Simulation summary

When the reaction Ru(CH2CHCH2)(CH2CCH2)(cod)* → Ru(CH2CHCH2)(cod)* + CH2CCH2* on Ru(0001) (cod: 1,5-cyclooctadiene) is calculated with optB88-vdW//rev-vdW-DF2 (remark: the same calculation in rev-vdW-DF2 missed its lab check; a bond is so stretched that an adsorbate may be little more than its pieces; the barrier may be far too high, as the path may not begin at the reactant's lowest pose), the E_a from the adsorbed reactant is 0.32 eV. When the ligand-dissociation step Mo(CH3C(O)CC(CH3)O)* ⟶ Mo* + CH3C(O)CC(CH3)O* at the Mo(110) surface is calculated with rev-vdW-DF2 (remark: this method missed its lab check), the E_a from the adsorbed reactant is 0.53 eV. We ran rev-vdW-DF2 on the reaction Rh(cod)(Cp)* → Rh(cyclo[CH2CH2CHCHCH2CHCHCH])(Cp)* + H* on Rh(111) (cod: 1,5-cyclooctadiene) (remark: this method missed its lab check) and found that its E_a from the adsorbed reactant is 0.83 eV and its energy of the activated complex relative to the reactant in the gas phase is -0.71 eV.